Computed values

Ca3MoO6 [R-3] / r2SCAN+U, with faces that a learned potential relaxed and DFT didn't / formation energy of a 5 nm particle, from slabs that a learned potential relaxed and DFT didn't -2.800 eV per atom
ScInHfO5 [Pnma], As on Hf's site / the study of a defect in HSE06 (with r2SCAN's lattice and size correction) / As's donor level below the conduction-band bottom, by HSE06 0.26 eV / defect's acceptor level by HSE06, above the valence-band top 3.75 eV / defect's deepest level by HSE06, from the nearer band edge 0.26 eV
Mo1 N4 Zn3 [P6$_3$mc, hexagonal] / HSE06 / formation energy -0.22 eV/atom
K4 Mg3 Rb2 Se6 Si3 Te6 [P-42$_1$m, tetragonal] / r2SCAN+rVV10 / magnetic moment 0.00 μB/atom
Hf4 N9 Rb1 Ta2 [P-1, triclinic], (0 0 1) surface / r²SCAN / surface energy 0.29 J/m2
Al2 Pd2 Pt3 [Ibam, orthorhombic], (1 4 1) surface / r²SCAN / work function 4.94 eV
lanthanum oxide [P4$_2$/nmc, tetragonal] / r²SCAN / density 5.89 g/cm³ / cohesive energy 6.92 eV/atom [measured: La2O3 (P-3m1): cohesive energy 7.04 eV per atom; La2O3 (hexagonal, P-3m1): density 6.51 g/cm³ (X-ray)]
Pt6 Si5 [P2$_1$/m, monoclinic] / r²SCAN / volume 15.3 Å³/atom
CdSnO2(OH)2 [C2/m] / r2SCAN+rVV10 / density 5.57 g/cm³ / energy above competing phases 28 meV/atom / cohesive energy 4.06 eV/atom
K1 S6 [C2, monoclinic] / r2SCAN+rVV10 / formation energy -0.33 eV/atom
Al1 Cu7 [Fm-3m, cubic] / r²SCAN / surface energy of the lowest termination of the easiest face 1.44 J/m² / work function of the lowest termination of the easiest face 4.83 eV
scheelite-type BaWO4 [I41/a] / r2SCAN+rVV10 / hole self-trapping energy 0.69 eV / depth of the self-trapped hole's level 2.12 eV